Simulation summary

According to a fit to the RPA's screening (on r2SCAN's bands), Ag2 In2 S3 Se1 (No. 5) has a range-separation parameter μ of 1.22 Å⁻¹.
According to r2SCAN+rVV10, V_O× in nickel niobium oxide Ni4Nb2O9 (No. 60) has a change in net magnetic moment per vacancy of 0.00 μ_B.
According to r2SCAN meta-GGA, a dilute Ho dopant in titanium indium nitride Ti2InN (No. 194) has a solution energy of Ho of -0.16 eV, a Ho solution enthalpy at saturation of 1.17 eV and a ΔV per Ho atom of 11.3 Å^3.
According to r2SCAN+rVV10, the cadmium bismuth arsenide Cd3Bi4As2 (No. 2) has a bulk modulus B of 33 GPa.